Simulation summary

* Y3Rh7P4 (C2/m): r²SCAN mean Bader charge (Y) 1.76 e, mean Bader charge (Rh) -0.45 e, mean Bader charge (P) -0.52 e